According to HSE06 hybrid DFT, the (111) surface of Rb2C2O4 (Pbam) (ending in O over Rb, from the bulk band edges) has an electron affinity χ of 1.4 eV.
At the r2SCAN meta-GGA level, trigonal ordered CuIn0.5Ga0.5O2(10-11) surface (P-3m1) (top layer a half-occupied layer of In, then O, from the bulk band edges) shows an electron affinity χ of 4.2 eV.
According to r2SCAN meta-GGA, the (0001) surface of Ba3V2O8 (R-3m) (ending in Ba over 3 O, from the bulk band edges) has an electron affinity χ of 0.6 eV.
According to HSE06 hybrid DFT, rhombohedral ordered Ba3.5Ca0.5IrO6(10-11) surface (R32) (top layer Ba, then O, from the bulk band edges) (remark: The ionisation energy lies outside the usual range, so it may be wrong) has an electron affinity χ of 2.3 eV.